{"formula": "amorphous InGaZnO4 of low density (5.53 g/cm³)", "case": "Zn atom (bonded to 4 O; 2.68 Å from the defect) at an O vacancy holding two H (charge +2; as one H on metal and a hydroxyl; the missing O was bonded to 2 In and 1 Zn; nearest metals In at 2.1 Å, In at 2.1 Å, Zn at 2.6 Å, Zn at 3.6 Å and Zn at 3.6 Å)", "xc": "r²SCAN", "remark": "such values missed their lab check; a learned potential made the glass", "C_Q(⁶⁷Zn) [MHz]": 26.8, "electric field gradient asymmetry parameter": 0.33}